DFT results

With HSE06, we obtain for an As dangling bond (backed by one As, one Ga and one In) with added OH near the interface of Al2O3 on As-terminated In0.5Ga0.5As(001) (0.9 Å into the In0.5Ga0.5As from interface 1, the upper As-terminated (001) face of In0.5Ga0.5As against Al2O3) (remark: one site in one model; one charge is only metastable; a lower structure may be missing; the passivant also bonds to other atoms; the passivant doesn't stay bonded at the defect; the defect moves or rebonds away from this site; a nearby site is lower; a lower state of another sort isn't counted; this method missed its lab check) a (0/-1) charge transition level above the VBM of In₀.₅Ga₀.₅As of -0.19 eV.